Simulation summary

When a free-standing [100] NW (diameter 2.03 nm) of TiSi2 in Fddd, no. 70 (a < b < c setting, 111 atoms per wire unit cell, composition Ti37Si74) is calculated with r2SCAN, the g(E_F), electronic density of states per atom at the Fermi level is 0.460 states/(eV atom).

When the band of the rock of CH3 bonded to Si (the higher in wavenumber of 2 such; 3 modes per cell) at the reacting site after the step Si-H* + SiMe3(NMe2) → Si-SiMe3* + HNMe2 on Si(111) slab with a single H atom adsorbed on every top-layer atom (lateral cell size 1.2 nm²) is calculated with rev-vdW-DF2 (remark: not checked against measurements; the product may have lower forms), the infrared intensity per cell for polarization perpendicular to the surface is 62 km/mol.

When the surface step Al(hfac)* → Al* + hfac* on Rh(100) (hfac: hexafluoroacetylacetonate) is calculated with harmonic transition-state theory on optB88-vdW//rev-vdW-DF2 (remark: the same calculation in rev-vdW-DF2 missed its lab check on barriers; a lower path, on which other bonds change too, may exist), the log10 k_f(200 °C) in s⁻¹ is 0.0, the log10 k_f(300 °C) in s⁻¹ is 2.3, the log10 k_f(400 °C) in s⁻¹ is 3.9 and the lg(k_rev/s⁻¹) at 300 °C, site-normalised, unit coverages is 5.6.

When a Ga dopant on a P site in zincblende InP (charge 0, spin 1, about C3v symmetry, nucleus: Ga with 4 In at 2.54 to 2.69 Å, part of the defect and with the most spin) is calculated with HSE06 (remark: the ground state is unsure), the Voronoi spin population of the atom is 0.632 electrons, the s-projected spin magnetization within the atom's PAW sphere is -0.001 electrons, the local p-channel spin population (PAW-sphere projection) is 0.454 electrons and the atomic d spin population ρ_d (PAW sphere) is 0.016 electrons.

When a H interstitial defect in bixbyite Sc2O3 (at the energy minimum of the migration path) is calculated with r2SCAN (remark: a rival form or path lies close; not checked against measurements), the relaxation volume at charge -1, Fermi level at the top of the valence band is 3.6 Å^3 and the relaxation volume in charge state -1 with the Fermi level at the conduction band minimum is 2.2 Å^3.

When a Ga atom (bonded to 4 O; 3.68 Å from the defect) at interstitial H (charge -1; as H on metal; nearest metals Ga at 1.6 Å, Ga at 2.9 Å, In at 3.4 Å, In at 3.4 Å and Ga at 3.5 Å) in amorphous oxide of In and Ga in the atomic ratio 1:5 is calculated with r2SCAN (remark: not checked against measurements; a learned potential made the glass; usually not the lowest form at this charge; without the cell's charged background, about 0.2 eV higher per unit of positive charge; with the core hole its sign may differ), the initial-state chemical shift of the Ga 1s binding energy from its mean in the defect-free film is 0.21 eV and the initial-state contribution to the Ga 1s binding energy shift, referenced to the same atom with no defect present is -0.07 eV.

When MoBr4* → MoBr3* + Br* on the Si-terminated (10-11) surface of hexagonal MoSi2 is calculated with optB88-vdW//rev-vdW-DF2 (remark: the same calculation in rev-vdW-DF2 missed its lab check; the surface itself rearranges; it probably has a faster way to split), the activation energy from the adsorbed reactant is 0.12 eV and the energy of the activated complex relative to the reactant in the gas phase is -3.00 eV.

We ran PBEsol on the band of the antisymmetric C-H stretch of CH3 bonded to Si (6 modes per cell) at the reacting site before the step O-SiMe3* + MoO2Cl2 → O-MoO2Cl* + SiMe3Cl (earlier: SiMe3(NMe2) binds at O-H and loses NMe2 as HNMe2) on α-cristobalite SiO2(101) with a single-silanol density of 4.9 nm⁻² (lateral cell size 1.6 nm²) (remark: such values missed their lab check in r2SCAN+rVV10) and found that its intensity-weighted ⟨ν̃_harm⟩ is 3036 cm-1.

When an ordered monolayer of the thiol C12H26S (R-SH → RS* + ½ H2, R = dodecyl) on bare Ti(0001) (3.85 molecules per nm², 2 per cell) is calculated with BEEF-vdW on rev-vdW-DF2 geometries (remark: this kind of calculation missed its lab check; r2SCAN+rVV10's magnetism here may be an artefact; such changes were mostly too negative; without spin, though the layer may be magnetic), the overlayer-induced change in work function ΔW is -1.64 eV.

We ran rev-vdW-DF2 with HSE06 band edges on interstitial B in Zn2SnO4 in P4122 (with the pure elements as reservoirs) (remark: a lower state may be missing; not checked against measurements) and found that its E_form (E_F at midgap) is -2.49 eV and its stable charge state q at midgap E_F is 3 e.

We ran HISS on an O vacancy near the interface of nitrided SiO2 on 4H-SiC(11-20) (4.6 Å into the amorphous SiO2 from interface 1, at a site bonded to 2 Si, Fermi level at the VBM of 4H-SiC, against O2 molecules) (remark: one site in one model; not checked against measurements) and found that its E_form(q = +2) is 5.14 eV, its E_form(q = +1) is 6.64 eV and its E_form(q = 0) is 5.72 eV.

We ran r2SCAN on Cl at the Ru/Ti coincidence interface (Ru(0001) ∥ Ti(0001)) (lowest-energy site, 1 solute per 1.01 nm², 16:13 coincidence of surface cells, 13.9° rotation, Ti strained 2.2% and 2.2%) (remark: an idealized interface, with no sites tried inside the Ti; a lower structure may exist; a lower, rearranged form isn't counted) and found that its r_min(Cl–Ti) measured from the solute is 2.33 angstrom, its r_min(Cl–Ru) measured from the solute is 2.37 angstrom, its Hirshfeld magnetic moment of the chlorine solute is 0.00 Bohr magnetons and its atomic volume of the Cl solute (Voronoi) is 14.7 Å^3.

When a H interstitial defect in ordered Ga0.25Al0.75P in P-43m, no. 215 (ordered alloy, elemental reference states for all atomic chemical potentials) is calculated with HSE06 (remark: a lower state may be missing; not checked against measurements), the E_form (E_F at midgap) is 1.26 eV, the stable charge state q at midgap E_F is 1 e, the ΔE_f(q = +1) with the Fermi energy at the VBM is 0.11 eV and the ΔE_f(q = -1) with the Fermi energy at the VBM is 2.83 eV.

When one impact of a neutral 35 eV Ar atom on β-phase Si3N4(0001), clean and reconstructed (incident along the normal, aimed at a point 0.1 Å from the highest Si atom, on a line that passes 0.10 Å from Si 0.6 Å below the top and 1.66 Å from N at the top, slab at 0 K, at the moment of the greatest force on the projectile) is calculated with RPBE on r2SCAN geometries (remark: not checked against measurements; one trajectory, not a mean), the potential energy with respect to the substrate at rest and the projectile at infinite separation is 20.35 eV.

We ran optB86b-vdW on r2SCAN geometries on Bi diffusion via vacancies in PtAl2 in Fm-3m, no. 225 (substitutional on the Al site, paired with an Al vacancy, chemical potentials limited by the elemental phases or spontaneous vacancy formation, competing compounds neglected) (remark: the same calculation in r2SCAN missed its lab check; diffusion in real samples may be far faster) and found that its diffusion activation energy at the equilibrium vacancy concentration under Pt-rich conditions is 1.46 eV and its diffusion activation energy at the equilibrium vacancy concentration under Al-rich conditions is 2.79 eV.

When a C atom (bonded to 2 H and 2 C; one of 2 alike) of intact adsorbed Ru(EtCp)2 on clean AlN(10-10) surface (adsorbed at an areal density of 0.59/nm²) is calculated with PBEsol ΔSCF on r2SCAN+rVV10 geometries (remark: not checked against measurements; partly dissociated, with a bond stretched by over 18%), the core-level C 1s binding-energy shift (relative to C bonded to 2 H and 2 C in gaseous Ru(EtCp)2) is -0.16 eV.

We ran r2SCAN on an In atom (bonded to 6 O at 2.03 to 2.41 Å) in In-Ga-Zn oxide (amorphous, 1:4:1 metal atomic ratio) (defect-free quenched configuration #4) (remark: such values missed their lab check, which had only other elements; a learned potential made the glass) and found that its ¹¹⁵In NQCC (C_Q) is -252 MHz and its quadrupole asymmetry parameter η is 0.39.

We ran PBEsol (partly with r2SCAN force constants) + T-matrix and Boltzmann transport on Ir on Ga's site in zinc-blende GaAs in F-43m (neutral, 1e20 defects/cm³) (remark: the same calculation in r2SCAN missed its lab check; rough, as its electronic state depends on the k-points; the force constants are rough; sensitive to a small gap between the defect's levels) and found that its phonon thermal conductivity k_ph at 300 K for a Casimir length of 20 nm is 4.41 W/m-K, its phonon thermal conductivity k_ph at 300 K for a Casimir length of 100 nm is 7.32 W/m-K and its phonon thermal conductivity k_ph at 300 K for a Casimir length of 1000 nm is 9.92 W/m-K.

We ran optB88-vdW//rev-vdW-DF2 on C2 adsorbed on Al/Rh-terminated RhAl(110) precovered with 15.8 Al per nm² (1.01 nm² cell) (remark: the same calculation in rev-vdW-DF2 missed its lab check on clean surfaces; the surface itself rearranges) and found that its formation energy relative to CH4(g) and H2(g) is 4.06 eV and its change in E_ads with respect to the pristine surface (positive = less strongly bound) is 0.32 eV.

When the exchange reaction IrCl(CO)3(g) + Al(C2H5)3(g) → Ir(C2H5)(CO)3(g) + Al(C2H5)2Cl(g) is calculated with ωB97M-V//ωB97X-D3(BJ) (remark: not checked against measurements), the 298 K activation enthalpy for the singlet channel measured from the separated-reactant asymptote is -47.0 kJ mol⁻¹.

We ran binary-encounter-Bethe (BEB) theory on G0W0 levels//ωB97X-D3(BJ) on gaseous GaF(NH2) (name: amidofluorogallium) (remark: not checked against measurements) and found that its σ_ion (total, electron impact, 10 eV) is 0.0654 Å², its σ_ion (total, electron impact, 12 eV) is 0.371 Å², its σ_ion (total, electron impact, 15 eV) is 0.976 Å², its σ_ion (total, electron impact, 20 eV) is 2.33 Å², its σ_ion (total, electron impact, 30 eV) is 4.33 Å² and its σ_ion (total, electron impact, 50 eV) is 6.26 Å².

We ran ωB97M-V/SMD//B3LYP-D4 with 12 explicit outer waters and a learned potential's vibrations on the aqueous conversion of [CeF4(H2O)3]⁻ (capped trigonal prismatic, doublet) to [CeF4(H2O)4]⁻ (dodecahedral, doublet) (stoichiometry completed with H₂O(l)) (remark: not checked against measurements; unsure by about 10 kJ/mol) and found that its standard ΔG at 25 °C is 9.0 kJ mol⁻¹.

We ran ωB97M-V//r2SCAN+rVV10 on the reaction ZrI2* + F* + SiI4(g) → ZrI3* + SiFI3(g) at a top Zr atom (originally bonded to 6 F) on (-111) crystal plane of beta-phase ZrF4, as a surface (lateral cell area of 1.80 nm²) (remark: not checked against measurements) and found that its reaction energy ΔE for taking up the ligand is 0.02 eV.

When an isolated Au adatom on Co(0001) under 1.5% biaxial compressive strain is calculated with transition-state theory on r2SCAN+rVV10 with RPBE's prefactor (remark: not checked against measurements), the rate constant k_hop(25 °C) per path, easiest direction is 4e+10 s⁻¹.

When a complex of a C dopant on an O site and a Mg dopant on a Hf site in ordered Hf0.5Zr0.5O2 in Pc, no. 7 (polar orthorhombic phase, Hf and Zr in alternate (001) planes, charge +1, spin 1/2, on the O site with 2 Hf and 1 Zr at a mean 2.11 Å, about C1 symmetry, nucleus: O with 1 C at 1.41 Å, 2 Zr at 2.17 to 2.34 Å and 1 Mg at 2.31 Å, 1.41 Å from the atom with the most spin) is calculated with HSE06 (remark: this charge is never the stable one), the Fermi contact hyperfine coupling a_iso of ¹⁷O is -11.7 MHz, the anisotropic ¹⁷O hyperfine coupling constant b (A∥ = a + 2b) is -13.9 MHz, the C_Q(¹⁷O) is -7.64 MHz, the η is 0.54, the Voronoi spin population of the atom is 0.080 electrons and the s-projected spin magnetization within the atom's PAW sphere is 0.002 electrons.

When an ordered monolayer of the sulfonic acid C6H6O3S (R-SO3H → RSO3* + ½ H2, R = phenyl) on clean tantalum (110) surface (3.72 × 10¹⁴ molecules/cm², 2 per cell) is calculated with optB88-vdW on rev-vdW-DF2 geometries (remark: this kind of calculation missed its lab check; such changes were mostly too negative; noisy by about 0.05 eV; a ring has leant over, and binds through its carbons), the overlayer-induced change in work function ΔW is -0.03 eV.

We ran r2SCAN+rVV10 on the band of the O-H stretch of hydrogen-bonded OH bonded to three Mg (the higher in wavenumber of 2 such; one mode per cell) at the reacting site after the step O-H* + Hf(NMe2)4 → O-Hf(NMe2)3* + HNMe2 on MgO(111) covered with bridging OH at 13.1 per square nanometre (lateral cell size 0.9 nm²) (remark: such values missed their lab check in r2SCAN+rVV10; the product may have lower forms) and found that its harmonic frequency is 3622 cm-1 and its harmonic frequency ω of the deuterated analog (D for H) is 2639 cm-1.

When a Hf dopant on a Li site in ferroelectric LiTaO3 is calculated with HSE06 (remark: spin-orbit coupling matters here, and is left out; less sure for a partly filled d or f shell; the host's gap is unsure), the (3+/2+) level's depth below the conduction band minimum is 0.26 eV.

When a complex of an Al dopant on a Zn site and a N dopant on an O site in wurtzite ZnO (ground-state structure at each charge state q) is calculated with DD-r2SCAN (remark: the pair may not be bound; not checked against measurements), the (+/0) level relative to the valence band maximum is 1.14 eV, the pressure coefficient of the (+1/0) transition level relative to the valence band maximum is -18 meV/GPa and the ∂(E_CBM − ε(+1/0))/∂P is 33 meV/GPa.

When a Ga dopant on a Zr site in monoclinic ZrO2 (charge 0, spin 1/2, about C1 symmetry, nucleus: O with 3 Zr at 2.03 to 2.18 Å, 2.93 Å from the atom with the most spin) is calculated with PBEsol on HSE06 geometries (remark: a lower, rearranged state exists), the Fermi contact hyperfine coupling a_iso of ¹⁷O is -2.74 MHz, the anisotropic ¹⁷O hyperfine coupling constant b (A∥ = a + 2b) is -7.06 MHz, the C_Q(¹⁷O) is -1.03 MHz and the Voronoi spin population of the atom is 0.044 electrons.

We ran harmonic transition-state theory on optB88-vdW//rev-vdW-DF2 on SiH3CH3* ⟶ CH3* + SiH3* on Ni/Si-terminated NiSi(111) with a Cp areal density of 1.9 per nm² (simulation cell of 1.54 nm² in the surface plane) (remark: the same calculation in rev-vdW-DF2 missed its lab check on clean surfaces' barriers; only an estimate, as no saddle converged) and found that its lg(k_rev/s⁻¹) at 300 °C, site-normalised, unit coverages is -8.9 and its log10 of the probability of reaction per impinging gas molecule at 300 °C, provided the layer does not block it is -9.5.

We ran LAK on r2SCAN geometries on a Ga atom (bonded to 4 O; 3.06 Å from the defect) at an O vacancy with one H 2.3 Å away (charge -1; as H on metal; the missing O was bonded to 2 In and 2 Ga; the metals nearest to the vacant site are In at 1.8 Å, Ga at 2.2 Å, In at 2.4 Å, Ga at 2.4 Å and In at 2.8 Å) in In-Ga-Zn oxide (amorphous, 3:2:1 metal atomic ratio) (remark: such values missed their lab check; a learned potential made the glass; metals trap two of the electrons, and in HSE06 such forms are almost never as stable as charge +1) and found that its ⁷¹Ga C_Q is 23.8 MHz.